Al–H bond cleavage in AlH(N(CH3)2)* to form Al(N(CH3)2)* and H* on Mo(110) by optB88-vdW//rev-vdW-DF2 (remark: this method puts whole depositions too far uphill; a bond is so stretched that an adsorbate may be little more than its pieces) -> reaction energy (each species adsorbed separately) -0.23 eV